First-principles data

When tetragonal BaRu2SnO6 [No. 123] is calculated with r²SCAN+rVV10, the net magnetization is 0.43 μB per atom.
We ran HSE06 on Co3Ni2 [R-3m] and found that its net magnetization is 1.50 μB per atom. As measured, Co0.6Ni0.4 (alloy, Fm-3m) has a saturation moment per atom of 1.33 μB.
When CoRuCu10 [Pm] is calculated with HSE06 (remark: doubtful), the net magnetization is 0.25 μB per atom.
When tetragonal IrPtNiGa [No. 129] is calculated with HSE06, the net magnetization is 0.40 μB per atom.
When Cr5Al2CN2 [R-3m] is calculated with GGA-PBEsol (remark: not the ground state), the net magnetization is 0.53 μB per atom.
We ran r²SCAN on monoclinic Fe3Co2Pt4Ni3 [No. 10] and found that its net magnetization is 1.42 μB per atom.
When trigonal RuIrCo [No. 156] is calculated with TM, the net magnetization is 0.58 μB per atom.
We ran GGA-PBEsol on tetragonal DyRu2Pb2 [No. 139] and found that its net magnetization is 0.93 μB per atom.